Within r2SCAN-D4/SMD//B3LYP-D4, the breaking of the Si–N bond by an aqueous OH⁻ ion in a Si(OSiH3)2(OH)-NHSiH3 cluster representing silicon oxynitride (3 extra explicit H2O, [etchant] = 1 M, associative pathway) (remark: this method missed its lab check; the change with temperature is unreliable; ωB97M-V's Si-N barriers are far below those from measured etch rates) is found to have a log10 of the Eyring rate per bond in s⁻¹ (80 °C, 1 mol/L of etchant) of 6.2.

Within ωB97M-V/C-PCM//B3LYP-D4, hydrolytic cleavage of the gallium–oxygen bond of the Ga2O3 model compound Ga(OH)F(H2O)-OGa(OH)2(H2O) by H2O in an aqueous medium (hydrolysis in pure water, 3 additional explicit water molecules) (remark: this method missed its lab check; the change with temperature is unreliable; the metal has fewer neighbors than in many solids, so may react far more easily than its film; the metal may hold too few waters; ωB97M-V's barriers on metals are below measured ones; forms with a further bridge, which can be much lower, were left out) is found to have a log10 of the Eyring rate per bond in s⁻¹ (80 °C, in pure water) of 8.5 and a log10 of the Eyring rate per bond in s⁻¹ (160 °C, in pure water) of 8.2.

the aqueous cleavage of the Si-N bond of Si(NH2)3-NHCH3 (a cluster model of SiCN) by OH⁻ (3 further explicit waters, etchant at 1 mol/L, associative path) was studied in PBE0-D3(BJ)/SMD//B3LYP-D4 (remark: this method missed its lab check; the change with temperature is unreliable; ωB97M-V's Si-N barriers are far below those from measured etch rates), where its log10 of the Eyring rate per bond in s⁻¹ (80 °C, 1 mol/L of etchant) equals -0.4.

HF-induced Si–H bond breaking in the silicon model cluster Si(SiH3)3–H in water (1 M etchant, +3 explicit H2O, direct reaction, no adduct formed) was studied in DLPNO-CCSD(T)/CBS//B3LYP-D4 plus ωB97M-V/SMD solvation (remark: this method missed its lab check; the change with temperature is unreliable), where its log10 of the Eyring rate per bond in s⁻¹ (80 °C, 1 mol/L of etchant) equals -7.0.